Simulation summary

| Formula | Case | Theory | Remark | Result |
|---|---|---|---|---|
| a-InGaZnO (In:Ga:Zn = 3:2:1) | O atom (bonded to 1 In and 3 Ga at 1.90 to 2.22 Å), quenched, defect-free, sample ID 4 | DFT (r2SCAN) | such values missed their lab check; a learned potential made the glass | quadrupole coupling C_Q of ¹⁷O 3.89 MHz; field-gradient asymmetry η 0.39 |
| rutile SnO2(110), hydroxylated with 4.7 terminal OH/nm² and 4.7 bridging OH/nm² | reaction OH* + H2O2 → OOH* + H2O (surface group's replacement), 1.29 nm² simulation cell | RPBE//r2SCAN+rVV10 | not checked against measurements; a lower path may exist; sensitive to the slab's thickness | activation barrier (from the adsorbed state) 1.30 eV; transition-state energy (relative to the separated reactants) 1.17 eV; reverse barrier (from the adsorbed products) 1.14 eV |
| am-Ga2O3 | Ga atom (bonded to 5 O; 3.78 Å from the defect) at an O vacancy holding one H (charge +1; as H on metal; the missing O was bonded to 3 Ga; nearest metals Ga at 1.9 Å, Ga at 1.9 Å, Ga at 2.2 Å, Ga at 3.2 Å and Ga at 3.4 Å) | HSE06 on r2SCAN geometries | such values missed their lab check; a learned potential made the glass | quadrupole coupling C_Q of ⁷¹Ga -11.1 MHz |
| the transition state in the aqueous oxidation of the Ge-Ge bond of GeH(GeH3)(OH)-GeH3 (a cluster model of germanium) by H2O2 with NH3 | 3 further explicit waters, etchant at 1 mol/L, its parts already together, one-step oxidation; at this point: 2 Ge-O bonds form, Ge-Ge breaks, O-O breaks and H transfer | B3LYP-D4/C-PCM | - | Ge-Ge distance (bond to the leaving group) 2.637 Å; magnitude of the imaginary frequency 450 cm-1; Ge-O distance (forming bond) 1.929 Å; angle between the forming bond and the bond to the leaving group 67 degrees |